With rev-vdW-DF2, we obtain for the band of the torsion of OH bonded to Si (one mode per cell) at the reacting site before the step Hf-O-H* + HfCl4 → Hf-O-HfCl3* + HCl (earlier: HfCl4 binds at O-H and loses Cl as HCl, then H2O replaces the grafted group's Cl with OH, releasing HCl (three times)) on α-cristobalite SiO2(101) with a single-silanol density of 4.9 nm⁻² (in-plane cell area of 1.6 nm²) (remark: such values missed their lab check in r2SCAN+rVV10) a harmonic normal-mode frequency of 799 cm^-1.
With PBEsol, we obtain for the band of the N-H stretch of hydrogen-bonded NH2 bonded to Si (the higher in wavenumber of 2 such; one mode per cell) at the reacting site after the step N-HfCl(NH2)2* + NH3 → N-Hf(NH2)3* + HCl (earlier: HfCl4 binds at N-H and loses Cl as HCl, then NH3 replaces the grafted group's Cl with NH2, releasing HCl (twice)) on β-Si3N4(0001) with 6.0 NH2 and 6.0 NH per nm² (1.5 nm² cell) (remark: such values missed their lab check in r2SCAN+rVV10; the product may have lower forms) a harmonic normal-mode frequency of 3152 cm^-1.